rev-vdW-DF2 predicts that SiI₂ on the Si-terminated (110) surface of Mo₃Si precovered with 4.4 Cl/nm² (A = 1.35 nm²) has a shortest I-Mo distance (adsorbate I, surface Mo) of 2.90 Å, a shortest Si(adsorbate)–Si(surface) bond length of 2.39 Å, a shortest Si-Mo distance (adsorbate Si, surface Mo) of 2.47 Å and a maximum I-Si bond length within the adsorbate of 2.63 Å.